Computed values

Calculations on the (110) surface of CaY8 in I4/mmm (15.0 Å film) with DFT (LDA) yield an electronic DOS in a window of about ±0.2 eV centered on the Fermi energy of 1.978 states/eV per atom. Calculations on Ge substituting for Ga (4-fold site) in Y2Ir4NiGa3 in C222 (1 in 9) with r2SCAN+SOC yield an electronic DOS in a window of about ±0.4 eV centered on the Fermi energy of 0.633 states/eV per atom.